Computed values

Q: What does r²SCAN+rVV10 give for Be2N2Sr (I4/mcm)?
A: The ρ is 3.78 g/cm3, the energy above the convex hull of competing phases is -121 meV atom⁻¹ and the cohesive energy (E_coh) is 5.13 eV/atom.